First-principles data

Crystal, Case, Functional, Shortest bond length Ru-Ru [Å], Longest bond length Ru-Ru [Å], Bond length Ru-O (to the adsorbate) [Å]
"Ru(0001), with a quarter layer of O in hcp hollows (2×2)", "surface Ru atom (bonded to 9 Ru, and to O of the adsorbate; 1.2 Å below the adsorbate-free surface's top heavy atom) beside intact adsorbed iPrOH, coverage 0.99 per nm²", r²SCAN+rVV10, 2.57, 2.72, 2.19